DFT results

r²SCAN run on tetragonal Al2CoIr2MnZr2 in P-4m2 finished: position of the reflectivity dip = 660 nm, reflectivity at the dip wavelength = 42 %
r²SCAN run on YAcPuO6 in P-31c finished: on-site magnetic moment m_Pu = 2.05 Bohr magnetons, on-site magnetic moment m_O = -0.07 Bohr magnetons
r²SCAN run on cubic CuEu in Pm-3m (remark: metallic, and in good metals electrons carry most of the heat) finished: B/G = 2.03, longitudinal wave velocity = 3.01 km/s, S-wave velocity V_S = 1.64 km/s, mean acoustic wave velocity = 1.83 km/s, Debye temperature T_D = 190 K, minimal lattice thermal conductivity (k_min) = 0.43 W m-1 K-1
r²SCAN run on monoclinic ClNaO2Se in P2_1/m finished: m_e* = 0.56 m_e
r²SCAN run on orthorhombic CoSiTm in Pnma finished: average QTAIM atomic volume of Tm = 14.5 Å³, average QTAIM atomic volume of Co = 15.2 Å³, average QTAIM atomic volume of Si = 18.3 Å³
r2SCAN+rVV10 run on monoclinic C10H12N4O3 in P2_1 finished: calculated bandgap energy = 3.21 eV
r²SCAN run on V17Mn3Si12 in Amm2 finished: atomic volume = 12.7 Å^3/atom
r²SCAN run on tetragonal CrMn2Pt in P4/mmm finished: net magnetic moment μ = 1.00 Bohr magnetons per atom